Calculated properties

| Compound | Space group | System | Theory | Remark | Result |
|---|---|---|---|---|---|
| La2S2HF | P-6m2 | - | r2SCAN meta-GGA | - | c13 46.69 GPa; c33 122.6 GPa; c44 50.12 GPa; ν_H 0.260; polycrystalline longitudinal sound velocity 5.418 km s⁻¹; S-wave velocity of the polycrystalline material 3.087 km s⁻¹ |
| BaMgCu₂P₂ | P3̄m1 | - | r2SCAN meta-GGA | - | volume per atom 18.7 Å^3/atom |
| Fe14AlSn | Cmmm | -1% biaxial strain in the (010) plane | DFT (PBEsol) | - | a 5.759 angstrom; b 8.039 angstrom; c-axis lattice parameter 7.890 angstrom; theoretical density 8.433 g cm⁻³; mean nearest-neighbor separation 2.408 angstrom; shortest bond length from Al to its first coordination sphere 2.472 angstrom |
| CdHg3Pb2Si2P8 | C2 | - | PET-OMAD-S (machine-learned potential) | - | incompressibility 66 GPa |
| CaAg₂S₂ | P3̄m1 | - | PET-MAD-S 1.6 (machine-learned potential) | - | modulus of rigidity (Hill average) 21.69 GPa; VRH Young's modulus 58.20 GPa; c11 93.55 GPa; c12 50.62 GPa; c13 45.31 GPa; c33 84.33 GPa |
| NaLaZr₂O₆ | R3 | -1.5% [11̄00] uniaxial strain | r2SCAN meta-GGA | - | electron effective mass 1.42 m_0 |
| Sc₂ZrPd | P4/mmm | - | PET-OMAD-S (machine-learned potential) | - | volume per atom 20.0 Å^3/atom |
| LaCuO₃ | R3̄c | under biaxial strain of +1% in the (0001) plane | HSE06 hybrid DFT | - | computed band gap 0.00 eV |
| MnCo₂PtNi₄ | P4/mmm | - | HSE06 hybrid DFT | doubtful | volume per atom 12.3 Å^3/atom |
| CrZrNbN₃ | I4mm | - | DFT (PBEsol) | - | density of states within about 0.2 eV of the Fermi energy 0.406 states/eV per atom; degree of spin polarisation around E_F -0.92 %; largest local magnetic moment (spin contribution) 2.383 μ_B; MCA energy (positive for easy-axis anisotropy) -0.021 meV/atom; magnetocrystalline anisotropy energy density (positive for an easy axis) -0.313 MJ/m³; orbital magnetic moment μ_L of the most magnetic species -0.024 μ_B |
| Cu7Al | I4/mmm | - | DFT (PBEsol) | - | density of states within about 0.2 eV of the Fermi energy 0.291 states/eV per atom |
| Sr₃Zn₂Sn₂ | Immm | (001) in-plane biaxial strain of +3%, no out-of-plane cell relaxation | SevenNet-0 (machine-learned potential) | - | E_strained − E_unstrained 13.34 meV/atom; avg. in-plane stress (+ = tension) 2.176 GPa |
| Sc₅P₄S | I4/mmm | P = 3 GPa | DFT-LDA | - | density of states within about 0.2 eV of the Fermi energy 0.206 states/eV per atom |
| Cs₂Sb₂TeSe₃ | P1 | - | HSE06 hybrid DFT | - | computed band gap 2.14 eV |
| AuCuO₂ | R3̄m | - | optPBE-vdW | - | volume per atom 14.9 Å^3/atom |
| XeC2O4F2 | C2/m | at 3 GPa | rVV10 | - | electron effective mass 1.90 m_0 |